Computed values

Within HISS, S_O in monoclinic InGaZnO₄ (P2/m) (ordered cation arrangement, at the O site with 2 Ga and 2 Zn nearest neighbours, mean distance 2.03 Å, net magnetization 0 μB in charge state +2 and 1 μB in charge state +1, metastable structure in charge state +2) (remark: one charge is never the lowest (negative U); a lower electronic state was found; one vibration describes it poorly; from an extrapolated curve; such values missed their lab check) is found to have a Huang Rhys factor (charge +1, from the geometry of charge +2) of 140.
a substitutional chlorine impurity (Cl_O) in amorphous In-Ga-Zn-O of composition In:Ga:Zn = 1:3:2 (O site with Ga–O = 1.82 Å and Zn–O = 1.99, 2.00, 2.02 Å before defect formation) was studied in DFT-HSE06 (remark: a learned potential made the glass; not checked against measurements; one site in one model; includes a lasting rearrangement of the glass), where its transition level below conduction band (+1/-1) equals -0.20 eV.
An O atom (neighbours In at 2.16 Å (which has 5 O), In at 2.18 Å (5 O), In at 2.29 Å (6 O), In at 2.32 Å (7 O)) in amorphous In-Ga-Zn oxide (In:Ga:Zn = 10:1:1) (defect-free, quenched sample 2, 1 eV broadening, energy scale calibrated to ZnO's measured peak) was studied in r²SCAN with half a core hole (remark: not checked against measurements; a learned potential made the glass), where its peak cross-section of the O K-edge absorption (1st of 2 peaks) equals 1.48 Mb and its peak cross-section of the O K-edge absorption (2nd of 2 peaks) equals 1.03 Mb.
Within DFT-r2SCAN, fluorine interstitial defect in a-In-Zn-O, In/Zn = 1/5 (fluorine incorporated as fluoride, binding three zinc atoms at 1.99, 2.01 and 2.17 Å, defect charge -1) (remark: a learned potential made the glass) is found to have a highest harmonic wavenumber of the defect's atoms, with the host held of 389 cm-1 and a Bader charge of that F of -0.79 e.
the gas-phase dissociation SeH(OiPr) → SeH + OiPr was studied in ωB97M-V//ωB97X-D3(BJ) (remark: not checked against measurements), where its bond dissociation energy at 0 K equals 2.15 eV.
Within rev-vdW-DF2//r²SCAN+rVV10, the reaction AsH3 → AsH2* + H* (opening one of the surface's Si-Ge bonds) on Si₀.₅Ge₀.₅(100)(2×1) at 1 ML H coverage (one H on each dimer atom) (1.22 nm² surface unit cell) (remark: not checked against measurements; one random arrangement of the alloy) is found to have a reaction energy (from the separated reactants to the adsorbed products) of -0.41 eV.
Within r²SCAN+rVV10, the antipolar Pbca phase of HfO₂ with Lu substituted on 18.8% of the cation sites and 4.69% of the O sites vacant for charge compensation (fully relaxed Hf₂₆Lu₆O₆₁ supercell, one special quasi-random structure) (remark: not checked against measurements) is found to have a theoretical band gap (counting any defect levels) of 4.55 eV.
Within PBEsol at r²SCAN's lattice, the C_O–Hf_Si complex in α-quartz SiO₂ (C1-symmetric defect with net charge +1) is found to have a bond length C-O (at the defect) of 1.354 Å.